Computed values

With PBEsol on r2SCAN+rVV10 geometries, we obtain for a P42/mnm bct GaN (100) film, free-standing, 6 cation layers (indexed on a 5.5 × 5.5 × 3.2 Å cell, 2×1 cell, with 4 H2O taken up on each face per 35 Å² cell) (remark: not checked against measurements; sensitive to the arrangement of H) a magnitude of the difference between its faces' vacuum levels of 0.00 eV.
With RPBE//rev-vdW-DF2, we obtain for H2O adsorbed on Al-terminated D023-ZrAl3(110) (remark: the same calculation in rev-vdW-DF2 missed its lab check on binding energies) a harmonic free energy of adsorption at 10 Pa (200 °C) of 0.78 eV, a harmonic free energy of adsorption at 10 Pa (300 °C) of 0.99 eV and a harmonic free energy of adsorption at 10 Pa (400 °C) of 1.20 eV.
With TASK on r2SCAN geometries, we obtain for anatase TiO2 (I41/amd) with a 1.56% Sb fraction on the Ti sublattice (4.6×10²⁰ cm⁻³) (periodic array of neutral dopants, at the undoped r2SCAN lattice, no spin-orbit coupling) (remark: the same calculation in HSE06 missed its lab check) an optical effective mass along c (undoped host with as many electrons in rigid bands) of 5.26 m_e and an optical effective mass perpendicular to c (undoped host with as many electrons in rigid bands) of 0.570 m_e.
Calculations on the reaction Hf(N(CH3)2)4(g) + 4 SiH2I2(g) → HfSi2(s) + 2 SiI4(g) + 4 CH3NCH2(g) + 6 H2(g) with r2SCAN+rVV10//rev-vdW-DF2 (remark: this method missed its lab check, putting depositions too far uphill) yield an electronic reaction energy of 5.33 eV, a reaction free energy with each gas at 1 bar (200 °C) of 0.62 eV, a reaction free energy with each gas at 1 bar (300 °C) of -0.20 eV and a reaction free energy with each gas at 1 bar (400 °C) of -1.03 eV.
With r2SCAN+rVV10, we obtain for the band of the skeletal bend at O bonded to C and Hf (mixed with the skeletal bend at Hf bonded to five O; rock of CH3 bonded to C; 2 modes per cell) at the reacting site after the step O-H* + Hf(OEt)4 → O-Hf(OEt)3* + EtOH on low-cristobalite SiO2(101) (single-silanol coverage: 4.9 nm⁻²) (1.6 nm² cell) (remark: the product may have lower forms) a share of the named motion in the band of 34 %.
With r2SCAN+rVV10, we obtain for the etch step *AsH + HF(g) → F (on 1 In) + *AsH-H (HF splitting its H-F bond; once the site has reacted with 1 HF) on bare In0.5Ga0.5As(110) (1.46 nm² cell) (remark: its k-points omit Γ, so the gap may be too wide; the alloy is an ordered stand-in) a highest occupied level of the slab (before the step, relative to vacuum) of -5.63 eV and a lowest unoccupied level of the slab (before the step, relative to vacuum) of -3.97 eV.
Calculations on Ca-doped zinc-blende ZnS (16.7% of cations replaced) (stress-free, one quasi-random Zn40Ca8S48 cell) with DFT-LDA (remark: the same calculation in HSE06 missed its lab check) yield a calculated band gap (counting any defect levels) of 2.17 eV.
With DD-PBE0 on HSE06 geometries, we obtain for H_i–La_Zr in monoclinic zirconia (P2_1/c, no. 14) (charge -1, spin 1/2, about C1 symmetry) (remark: this charge is never the stable one) a net spin on all the H atoms of 0.02 electrons, a net spin on all the La atoms of 0.01 electrons, a net spin on all the O atoms of 0.32 electrons and a net spin on all the Zr atoms of 0.65 electrons.
With r2SCAN meta-GGA, we obtain for Ge3N4 (germanium nitride) (P6_3/m, no. 176) (β-Si3N4-type structure, in shear on (01-10) along [0001], other stresses relaxed) a shear modulus (at small strain) of 72 GPa.
With HSE06-D3(BJ)//r2SCAN+rVV10, we obtain for the reaction Zn(C2H5)2(g) → ZnC2H5* + C2H5* (dissociative adsorption; ZnC2H5 goes to the N rest atom and C2H5 to the Al adatom) at an adatom and the nearest rest atom (bare Al and bare N) on clean AlN(000-1)-(2×2) surface with Al adatoms (1.00 nm² cell) (remark: not checked against measurements) an adsorption energy before reaction (negative if bound) of -2.72 eV and a reaction energy (from the separated reactants to the product) of -3.86 eV.
Calculations on the reaction Si(CH3)3(N(C(CH3)(NCH3))(CH3))* → Si(CH3)2(N(C(CH3)(NCH3))(CH3))* + CH3* on Ni(111) with rev-vdW-DF2 (remark: not checked against measurements) yield a reaction energy (each species adsorbed separately) of -0.81 eV.
Calculations on an O atom (neighbours In at 2.10 Å (which has 5 O), In at 2.15 Å (5 O), In at 2.18 Å (4 O); 2.34 Å from the defect) at an O vacancy with one H 3.6 Å away (charge -1; as H on metal; the missing O was bonded to 2 In, 1 Ga and 1 Zn; the metals nearest to the vacant site are Zn at 1.8 Å, In at 1.8 Å, Zn at 2.5 Å, In at 2.7 Å and In at 3.5 Å) in non-crystalline In–Ga–Zn oxide with [In]:[Ga]:[Zn] = 4:1:1 with r2SCAN meta-GGA (remark: not checked against measurements; a learned potential made the glass; it may ionize in a larger cell; metals trap two of the electrons, and in HSE06 such forms are almost never as stable as charge +1; without the cell's charged background, about 0.2 eV higher per unit of positive charge; with the core hole its sign may differ) yield an initial-state O 1s binding-energy shift (relative to its element's mean in the defect-free film) of -0.51 eV and an initial-state O 1s binding-energy shift (relative to the same atom without the defect) of -0.86 eV.
With r2SCAN meta-GGA, we obtain for an O atom (bonded to 2 In and 2 Zn; 2.80 Å from the defect) at interstitial H (charge -1; as H on metal; nearest metals In at 1.9 Å, In at 2.0 Å, In at 3.0 Å, Zn at 3.5 Å and Zn at 3.6 Å) in non-crystalline In–Ga–Zn oxide with [In]:[Ga]:[Zn] = 2:1:3 (remark: not checked against measurements; a learned potential made the glass; usually not the lowest form at this charge; includes a lasting rearrangement of the glass; without the cell's charged background, about 0.2 eV higher per unit of positive charge; with the core hole its sign may differ) an initial-state O 1s binding-energy shift (relative to its element's mean in the defect-free film) of -0.03 eV and an initial-state O 1s binding-energy shift (relative to the same atom without the defect) of -0.17 eV.
Calculations on the aqueous cleavage of the Si-H bond of Si(OH)3-H by OH⁻ with N(CH3)4⁺ (3 further explicit waters, etchant at 1 mol/L, its parts already together, associative path) with PBE0-D3(BJ)/SMD//B3LYP-D4 (remark: this method missed its lab check; the change with temperature is unreliable; B3LYP-D4 and ωB97M-V disagree, so the saddle may be misplaced) yield a log10 of the Eyring rate per bond in s⁻¹ (80 °C, 1 mol/L of preassociated etchant) of 4.5.
With DFT (PBEsol), we obtain for the band of the O-H stretch of hydrogen-bonded OH bonded to two Al and Zn (the lower in wavenumber of 2 such; one mode per cell) at the reacting site after the step O-SiMe3* + ZnEt2 → O-ZnEt* + SiMe3Et (earlier: SiMe3(NMe2) binds at O-H and loses NMe2 as HNMe2) on hydroxylated α-Al2O3(0001) (15.3 bridging OH/nm²) (1.4 nm² cell) (remark: not checked against measurements; another conformer than in r2SCAN+rVV10; the product may have lower forms) an infrared intensity (per cell, field normal to the surface) of 1.8 km/mol.
With HSE06 on r2SCAN geometries, we obtain for an O atom (bonded to 1 In, 2 Ga and 1 Zn; to 1 In, 1 Ga and 1 Zn without the defect; 2.75 Å from the defect) at interstitial H (charge -1; as H on metal; nearest metals In at 1.8 Å, In at 2.2 Å, Ga at 3.0 Å, Zn at 3.6 Å and In at 3.7 Å) in amorphous In-Ga-Zn oxide (In:Ga:Zn = 3:2:1) (remark: such values missed their lab check; a learned potential made the glass; usually not the lowest form at this charge; includes a lasting rearrangement of the glass) a quadrupole coupling C_Q of ¹⁷O of 3.49 MHz.
Calculations on SiHI3(ads) → SiI3(ads) + H(ads) on hexagonal MoSi2(10-11) (Si termination) with RPBE//rev-vdW-DF2 (remark: the saddle is mainly another motion than the bond's breaking; further bonds break past the saddle) yield an energy of the transition state relative to the gas-phase reactant of 0.70 eV.
With r2SCAN meta-GGA, we obtain for a vacant O site near the interface of orthorhombic-phase HfO2(100) on amorphous SiO2 (5.0 Å into the amorphous SiO2 from interface 1, total charge +1, reaction: Si-H-Si → Si-Si + H on a nearby anion) (remark: one path at one site in one model; may include a change elsewhere in the stack; not checked against measurements) a forward barrier of 1.53 eV.
Calculations on cadmium impurity atoms dissolved in RhSi (rhodium silicide) (Pnma, no. 62) (rich limits set by the pure elements or spontaneous vacancies, ignoring other compounds) with r2SCAN meta-GGA (remark: not checked against measurements) yield an equilibrium activation energy of diffusion as an interstitial, from its most stable site (Rh-rich) of 4.75 eV and an equilibrium activation energy of diffusion as an interstitial, from its most stable site (Si-rich) of 4.59 eV.
With r2SCAN meta-GGA, we obtain for the bound vacancy–helium pair in Ta (tantalum) (P4_2/mnm, no. 136) (the lowest of the inequivalent Ta sites) (remark: not checked against measurements) a log10 of the vacancies per host atom needed to trap half of the He (100 °C) of -20.5, a log10 of the vacancies per host atom needed to trap half of the He (400 °C) of -11.5 and a log10 of the vacancies per host atom needed to trap half of the He (800 °C) of -7.3.
With r2SCAN meta-GGA, we obtain for an In atom (bonded to 5 O; to 6 O without the defect; 3.78 Å from the defect) at an O vacancy (charge +2; the missing O was bonded to 3 In; nearest metals In at 2.0 Å, In at 2.0 Å, In at 2.2 Å, In at 3.4 Å and In at 3.4 Å) in amorphous In-Zn oxide (In:Zn = 2:1) (remark: such values missed their lab check, which had only other elements; a learned potential made the glass) a quadrupole coupling C_Q of ¹¹⁵In of 279 MHz and a field-gradient asymmetry η of 0.65.
Calculations on [Te(HO2)2(OH)2(H2O)](aq) (square pyramidal, singlet, ligand bound by 2 O, protonated at O ×2; ligand, in any protonation state: peroxide) with ωB97M-V/SMD//B3LYP-D4 with 12 explicit outer waters yield a total intrinsic atomic orbital charge on the outer waters of 0.04 e.
With rev-vdW-DF2//r2SCAN+rVV10, we obtain for MoF6/hydroxylated m-HfO2(001), bridging OH density 7.6 nm⁻² (coverage 0.95 per nm², intact) (remark: not checked against measurements; at best metastable, as a reacted form is lower in r2SCAN+rVV10) an adsorption energy (negative if bound) of -1.13 eV.
With r2SCAN with semicore states, we obtain for a Ga atom (bonded to 4 O at 1.80 to 1.92 Å) (the lower in coupling of 2 such) in non-crystalline In–Ga–Zn oxide with [In]:[Ga]:[Zn] = 2:3:1 (defect-free, quenched sample 3) (remark: such values missed their lab check; a learned potential made the glass) a quadrupole coupling C_Q of ⁷¹Ga of 20.2 MHz.